When rhombohedral AlIn3PAs3 (R3m) is calculated with DFT (LDA) (remark: doubtful: the gap is so narrow that the bands may be inverted), the electron effective mass m* is 0.03 mₑ.
When tetragonal TiCa2SiO6 (P4/mmm) (uniaxial strain ε = +1% along [110]) is calculated with DFT-PBE, the electron effective mass m* is 0.55 mₑ.